r²SCAN+rVV10 predicts that O/Cu(111) with 27.3 O atoms nm⁻² adsorbed on the originally clean surface (0.66 nm² cell) (remark: a rebuilt layer, which a real surface needn't reach; from a provisional projection) has a mean ICOHP of the intact back bonds to Cu before the modification (lifted surface Cu bonded to 2 O of the added atoms) of -0.86 eV and a mean ICOHP of the intact back bonds to Cu after the modification (lifted surface Cu bonded to 2 O of the added atoms) of -0.38 eV.